[B2GP-PLYP-D3(BJ)//ωB97X-D3(BJ)] the gas-phase dissociative ionization e⁻ + V(NEtMe) → V + NEtMe⁺ (rearranged) + 2 e⁻ (remark: not checked against measurements; a ground state's spin is unsure): thermochemical reaction threshold ΔE(0 K) = 7.95 eV
[PBE0-D3(BJ)//ωB97X-D3(BJ)] gas-phase ion-pair formation e⁻ + SbH2(NEtMe) → SbH2⁻ + NEtMe⁺ (rearranged) + e⁻ (remark: not checked against measurements): thermochemical reaction threshold ΔE(0 K) = 5.89 eV